* CrInTe4 (P2/m), under uniaxial strain of -1.5% in the [010] direction: PBEsol+DMFT largest screened d-shell local moment in the paramagnetic phase 3.016 Bohr magnetons, largest instantaneous d-shell moment m_inst 3.299 Bohr magnetons
* Ca2NiGa3Al4 (P-4m2): hybrid DFT (HSE06) volume per atom 19.1 Å3/atom
* Cd3S2Te (P-3m1): optB88-vdW volume per atom 23.5 Å3/atom
* FeAlSn (I4mm), (001) in-plane biaxial strain of +1.5%: DFT (PBEsol) net magnetization 0.33 μB per atom
* BaIrRhO6 (P-31c): DFT (PBEsol) volume per atom 14.7 Å3/atom
* RuCu3Al3 (R3m): DFT (LDA) near-Fermi-level density of states (DOS, window half-width ≈ 0.2 eV) 0.509 states/eV per atom
* Cd2SnS3 (C2/m), C2/m ordering: vdW-DF3-opt2 (remark: doubtful: it includes the strain energy of another functional's geometry) enthalpy of formation -0.62 eV/atom
* RePt6Zn (P4/mmm): DFT (r2SCAN) near-Fermi-level density of states (DOS, window half-width ≈ 0.2 eV) 0.721 states/eV per atom
* Ag2Mo2O7 (P-1), (100) in-plane biaxial strain of +1%: r²SCAN+rVV10 (remark: doubtful) CBM effective mass 2.06 mₑ
* SnGeSSe (P21/m), +2% biaxial strain in the (001) plane: rev-vdW-DF2 volume per atom 25.0 Å3/atom
* BaGeO3 (R-3m), on the lattice of BaSiO3: DFT (r2SCAN) G_Hill 101.3 GPa, E_Hill 260.3 GPa, single-crystal elastic constant C11 328.4 GPa, single-crystal elastic constant C12 125.8 GPa, single-crystal elastic constant C13 114.2 GPa
* HfTiMo2O10 (P-1), under uniaxial strain of +1.6% in the [001] direction: DFT (r2SCAN) directional harmonic mean hole mass ⟨1/m_h*⟩⁻¹ 0.677 mₑ, energy relative to the unstrained structure 2.952 meV per atom, uniaxial stress (tension positive) 3.910 GPa